Simulation summary

crystal  space group  system  method  result
FeGa2S4  P-3m1  -  r2SCAN+rVV10  net moment 0.00 μB per atom
orthorhombic Ru2Ge3  -  Ni interstitial defect (Ni_{i})  DFT (r2SCAN)  binding energy of one added Ni atom -0.90 eV; volume that one added Ni atom takes up 8.2 Å³; change of the cell's net moment with one Ni atom added 0.00 μB
CuHg2AlS4  I-4  gap: HSE06, wavelength: 589, thickness: 500  r2SCAN with independent particles and HSE06's gap, where absorption reaches 1 per μm  photon energy at which absorption reaches 1 per μm 1.36 eV
La4SbTe7  P-4m2  (111) surface  DFT (r2SCAN)  surface energy 0.46 J/m²
cubic HfMo2O8  P213  -  DFT (r2SCAN)  electronic permittivity by r2SCAN 3.48
Bi3GeS6  R-3  -  hybrid DFT (HSE06)  calculated least direct gap 0.62 eV
Pb7CdTi12O32  Cm  -  HSE06+D3  calculated band gap 2.89 eV
Sc5O7  C2/m  (31-1) slab  DFT (r2SCAN)  surface energy 1.30 J/m²
Zr2Nb2Pt  I4/mmm  -  DFT (r2SCAN)  density 9.84 g/cm³; energy above competing phases 12 meV/atom; cohesive energy 6.47 eV/atom; states at Fermi level 0.89 per eV per atom
Rb3As  P63/mmc  -  DFT (r2SCAN)  density 3.20 g/cm³; energy above competing phases -74 meV/atom; cohesive energy 1.68 eV/atom
PbSb2O6-type CaSb2O6  P-31m  -  r2SCAN+rVV10  energy of formation -2.12 eV per atom
C15b MgCu4Sn  -  (111) slab  RPBE  adsorption energy of OH by RPBE -0.06 eV; adsorption energy of Cl by RPBE -1.18 eV; adsorption energy of Cl less that of OH by RPBE -1.115 eV
ZrTe3  P21/m  -  rev-vdW-DF2  net moment 0.00 μB per atom
Sc3ZrGe3  R3c  neutral Sc-site vacancy (V_{Sc})  DFT (r2SCAN)  change of the net moment by a vacancy 0.00 μB
MgCd2Se2S  Cmc21  interstitial Ni  r2SCAN+rVV10  binding energy of one added Ni atom -1.93 eV; volume that one added Ni atom takes up 9.7 Å³; change of the cell's net moment with one Ni atom added 0.00 μB
Ag2CdSiSeS3  Cm  -  DFT (r2SCAN)  density 4.79 g/cm³; energy above competing phases 25 meV/atom; cohesive energy 3.38 eV/atom